At the SevenNet-0 (machine-learned potential) level, YAuSi in Pnma shows an enthalpy of formation of -0.85 eV atom⁻¹.
According to PBEsol, ScO in R-3m has an enthalpy of formation of -2.97 eV atom⁻¹.
At the PBEsol level, Sr3CaAu2Zn6 in Pm shows an enthalpy of formation of -0.38 eV atom⁻¹.
According to rVV10, WReS2Te2 in Cm has an enthalpy of formation of -0.29 eV atom⁻¹.
At the r2SCAN level, Ta3V3Co10 in Imm2 shows an enthalpy of formation of -0.02 eV atom⁻¹.
According to PBEsol, CrNiP in Pnma (remark: not the ground state) has an enthalpy of formation of -0.58 eV atom⁻¹.
According to PET-OMAD-S (machine-learned potential), In3GaAl2As6 in Cm has an enthalpy of formation of -0.28 eV atom⁻¹.
According to revTPSS, Ta3V5Mo4Os4 in P-43m (remark: doubtful: it includes the strain energy of another functional's geometry) has an enthalpy of formation of -0.30 eV atom⁻¹.
According to SCAN, CdSiO3 in R-3 (remark: doubtful: it includes the strain energy of another functional's geometry) has an enthalpy of formation of -2.26 eV atom⁻¹. Experimentally, CdSiO3 (monoclinic, P21/c) has a formation enthalpy of -1189 kJ/mol (298 K).
At the r2SCAN+D3(BJ) level, TiNb2Ru3 in P-3m1 shows an enthalpy of formation of -0.42 eV atom⁻¹.
At the MS2 level, SrMg2Sb2O8 in P-3 shows an enthalpy of formation of -2.12 eV atom⁻¹.
At the optPBE-vdW level, In4PAsSb2 in Amm2 shows an enthalpy of formation of -0.13 eV atom⁻¹.
According to r2SCAN, Al2In2PAsSb2 in Amm2 has an enthalpy of formation of -0.33 eV atom⁻¹.
At the MACE-MPA-0+D3(BJ) (machine-learned potential) level, SrTl2O2 in R-3m shows an enthalpy of formation of -1.64 eV atom⁻¹.
According to vdW-DF2, Ir4Ru5 in I4/mmm (remark: doubtful: it includes the strain energy of another functional's geometry) has an enthalpy of formation of 0.16 eV atom⁻¹.
At the r2SCAN+SOC level, ZrB12 in Fm-3m shows an enthalpy of formation of -0.23 eV atom⁻¹.
According to PET-OMat-S (machine-learned potential), Y8CoAgAu in Cm has an enthalpy of formation of -0.25 eV atom⁻¹.
According to SevenNet-l3i5 (machine-learned potential), CsNa2H3 in Immm has an enthalpy of formation of -0.16 eV atom⁻¹.
According to PBEsol, TiAuZn2 in F-43m has an enthalpy of formation of -0.28 eV atom⁻¹.
At the rev-vdW-DF2 level, Pb2O3 in Pnma (remark: doubtful: it includes the strain energy of another functional's geometry) shows an enthalpy of formation of -1.13 eV atom⁻¹. Experimentally, Pb2O3 (P21/c) has a formation enthalpy of -491.7 kJ/mol (298 K).
At the r2SCAN level, Zr4Si4Te2SeS in I4mm shows an enthalpy of formation of -1.07 eV atom⁻¹.
According to r2SCAN+D3(BJ), TiPt3S3Se5 in Cm has an enthalpy of formation of -0.67 eV atom⁻¹.
At the PET-OMat-S (machine-learned potential) level, Ru3Co2RhAl6 in Cmmm shows an enthalpy of formation of -0.70 eV atom⁻¹.
According to LDA, Cd2Zn4S2Te3Se in C2 (remark: doubtful: it includes the strain energy of another functional's geometry) has an enthalpy of formation of -0.39 eV atom⁻¹.
According to r2SCAN, Al5As3Se3 in Pmm2 has an enthalpy of formation of -0.80 eV atom⁻¹.
According to vdW-DF-C09, V3PtN in C2/m (remark: doubtful: it includes the strain energy of another functional's geometry) has an enthalpy of formation of -0.95 eV atom⁻¹.
At the SevenNet-l3i5 (machine-learned potential) level, Sc5FeZn4 in P4/mmm shows an enthalpy of formation of -0.34 eV atom⁻¹.
According to PBEsol, CsSnBiI5Br in Cc has an enthalpy of formation of -0.97 eV atom⁻¹.
According to r2SCAN+SOC, La3Pt2CuIn3 in P-62m (remark: doubtful: it includes the strain energy of another functional's geometry) has an enthalpy of formation of -0.91 eV atom⁻¹.
At the PBEsol level, Ag6SnSb in P-6m2 shows an enthalpy of formation of -0.01 eV atom⁻¹.
At the HSE06 level, Pd3AuSb8 in R-3 (remark: doubtful: it includes the strain energy of another functional's geometry) shows an enthalpy of formation of -0.35 eV atom⁻¹.
At the rev-vdW-DF2 level, Hf2Zr2N3 in C2/m (remark: doubtful: it includes the strain energy of another functional's geometry) shows an enthalpy of formation of -1.75 eV atom⁻¹.